First-principles data

gas-phase reaction Nb(NMe2)5 + NH3 → Nb(NH2)(NMe2)4 + HNMe2 by ωB97M-V//PBE0-D3(BJ) (remark: not checked against measurements; the barrier from the reactants' complex may be much higher) -> HTS − ΣH(separated reactants) at 298 K, one step 27.9 kJ mol⁻¹, ΔG‡ (298 K, 1 bar), one step, relative to separated reactants 78 kJ mol⁻¹, ΔG‡ (500 K, 1 bar), one step, relative to separated reactants 112 kJ mol⁻¹, ΔG‡ (700 K, 1 bar), one step, relative to separated reactants 145 kJ mol⁻¹
the gas-phase reaction SiCl(CH3)3 + Si(NH2)3 → Si(CH3)3 + SiCl(NH2)3, second reactant: a molecular model of a K centre, which is a threefold Si with an unpaired electron; surface modeled: silicon nitride by PW6B95-D3(BJ)//ωB97X-D3(BJ) (remark: not checked against measurements) -> 298 K activation enthalpy for the doublet channel measured from the separated-reactant asymptote 43.0 kJ mol⁻¹
gas-phase reaction B(NEtMe)3 + NH3 → B(NH2)(NEtMe)2 + HNEtMe by ωB97M-V//PBE0-D3(BJ) (remark: not checked against measurements; the barrier from the reactants' complex may be much higher) -> HTS − ΣH(separated reactants) at 298 K, one step 117.9 kJ mol⁻¹, ΔG‡ (298 K, 1 bar), one step, relative to separated reactants 165 kJ mol⁻¹, ΔG‡ (500 K, 1 bar), one step, relative to separated reactants 196 kJ mol⁻¹, ΔG‡ (700 K, 1 bar), one step, relative to separated reactants 227 kJ mol⁻¹
gas-phase reaction Al(CH3)BrCl → AlBr + CH3Cl by optB88-vdW//PBE0-D3(BJ) (remark: the same calculation in ωB97M-V missed its lab check on main-group barriers) -> ΔH‡(298 K), single step 373.0 kJ mol⁻¹
gas-phase reaction AsH2(tBu) + NH3 → AsH2(NH2) + isobutane by ωB97M-V//PBE0-D3(BJ) (remark: not checked against measurements; the barrier from the reactants' complex may be much higher) -> HTS − ΣH(separated reactants) at 298 K, one step 268.3 kJ mol⁻¹, ΔG‡ (298 K, 1 bar), one step, relative to separated reactants 311 kJ mol⁻¹, ΔG‡ (500 K, 1 bar), one step, relative to separated reactants 341 kJ mol⁻¹, ΔG‡ (700 K, 1 bar), one step, relative to separated reactants 371 kJ mol⁻¹
the gas-phase protolysis AlF3 + H2O2 → Al(OOH)F2 + HF by CCSD(T)//ωB97X-D3(BJ) (remark: the same calculation in ωB97M-V missed its lab check on activation energies; the saddle lies below the separated products) -> ΔH‡ (298 K, singlet path, vs. separated reactants) -4.7 kJ mol⁻¹
gas-phase ligand exchange Ru(acac)2(CO)2 + SiH2Cl2 → Ru(acac)Cl(CO)2 + SiH2ClOC(CH3)(CHC(CH3)(O)), acac: acetylacetonate by ωB97M-V//ωB97X-D3(BJ) (ωB97X-V for some structures) (remark: not checked against measurements; the saddle lies below the separated products) -> ΔH‡ (298 K, singlet path, vs. separated reactants) 72.7 kJ mol⁻¹
gas-phase reaction Zr(iPr)Cl3 → ZrHCl3 + propene by PBE0-D3(BJ) (remark: not checked against measurements; the saddle lies below the separated products) -> one-step activation enthalpy at 298 K 117.8 kJ mol⁻¹, one-step entropy change on activation at 298 K and 1 bar -14 J/(mol K)